Simulation summary

monoclinic Li2CrO3 (lithium chromium oxide) (C2/m)
functional: r²SCAN
elastic shear modulus: 94 GPa
Young's modulus (Y): 228 GPa

TlAgZn2As2Se4S2 (I222), (101) surface
functional: r²SCAN
E_vac − E_VBM: 5.56 eV

cubic Al3BeCo4Fe4Si4 (P-43m), spin-orbit: if heavy
functional: phonons alone in r²SCAN, at 300 K
ρph(300 K): 2.95 micro-ohm cm
electronic mean free path ℓ at T = 300 K from r²SCAN, with any spin–orbit coupling correction included: 87.3 nm

hexagonal intermetallic KBaBi(11-24) (P63/mmc)
functional: r²SCAN+rVV10
specific surface energy: 0.48 J/m²

tetragonal ordered Mg0.75Hg0.25Po (I-42m)
functional: r²SCAN+rVV10
mass density: 6.26 g/cm³
energy above the convex hull of competing phases: 21 meV per atom
cohesive energy (E_coh): 2.54 eV atom⁻¹

tetragonal Ti6In2N (titanium indium nitride) (I4/mmm)
functional: r²SCAN
rms electron velocity at the Fermi level: 2.34 10⁵ m/s
plasma frequency for light polarized along a: 2.17 eV
intraband plasma frequency for b-axis polarisation: 2.17 eV
ωp,c: 2.13 eV

tetragonal BaO6RbWY(001) (P4/nmm)
functional: r²SCAN
E_vac − E_VBM: 3.99 eV

hexagonal Sb2Te (P-3m1)
functional: r²SCAN+D4, with independent particles
film extinction coefficient at 248 nm: 2.01
real part of the film's complex refractive index at 248 nm: 0.95

cubic Cu3WO6 (copper tungsten oxide) (Pa-3)
functional: HSE06
net spin moment: 0.00 μB/atom

orthorhombic GaO4Sb (Cmmm)
functional: r²SCAN
a-axis lattice thermal conductivity at 300 K (r2SCAN, phonon BTE): 36.68 W m-1 K-1
phonon thermal conductivity along b at 300 K from r²SCAN Boltzmann transport calculations: 19.00 W m-1 K-1
c-axis lattice thermal conductivity at 300 K from the Boltzmann transport equation with r2SCAN: 44.16 W m-1 K-1
cutoff MFP giving half of the total lattice thermal conductivity at 300 K by the BTE with the r2SCAN meta-GGA: 61.6 nm
r2SCAN-BTE orientationally averaged lattice thermal conductivity at 300 K in the isotopically pure limit: 33.70 W m-1 K-1
fractional four-phonon contribution to the inverse lifetime of heat-carrying phonons at 300 K from Boltzmann transport theory at the r2SCAN level: 4.4 %

triclinic Cs2Rb8Cr11Te16 (cesium rubidium chromium telluride) (P1)
functional: r²SCAN
formation energy from the elements: -0.73 eV atom⁻¹

tetragonal Ba2ZnF6 (barium zinc fluoride) (I4/mmm)
functional: r²SCAN
mass density: 5.56 g/cm³
energy above the convex hull of competing phases: 4 meV per atom
cohesive energy (E_coh): 4.87 eV atom⁻¹

rhombohedral Ba4In2Se5 (barium indium selenide) (R-3m)
functional: r²SCAN
formation energy from the elements: -1.83 eV atom⁻¹

orthorhombic Hf4Zr2Ta6O27 (hafnium zirconium tantalum oxide) (Amm2)
functional: HSE06
formation energy from the elements: -3.24 eV atom⁻¹

cubic intermetallic LiTcGa2 (Fm-3m)
functional: r²SCAN
formation energy from the elements: -0.16 eV atom⁻¹

orthorhombic As2BiCs5Si (Pnma)
functional: r²SCAN
mass density: 4.58 g/cm³
energy above the convex hull of competing phases: 19 meV per atom
cohesive energy (E_coh): 2.33 eV atom⁻¹